According to MACE-MPA-0 (machine-learned potential), a v_V (q = 0) center (site 4 of 5) in orthorhombic V12Pt3As (space group No. 47) (32-atom cell, from the pure elements) has a formation enthalpy of 2.0 eV.

According to HSE06, an Al_Cu (q = 0) center (next to 4 Al and 8 Pt) in tetragonal RuPt4Cu2Al (space group No. 123) (32-atom cell, from the pure elements) (remark: doubtful: it includes the strain energy of another functional's geometry) has a formation enthalpy of -2.0 eV.

According to PBEsol, a V_Hf (q = 0) center in cubic Hf4Ru7Si6 (space group No. 229) (34-atom cell, from the pure elements) has a formation enthalpy of 4.6 eV.

At the PBEsol level, a V_As (q = 0) center (3-fold site) in triclinic Ba2SrIn2As4 (space group No. 2) (36-atom cell, from the pure elements) shows a formation enthalpy of 1.8 eV.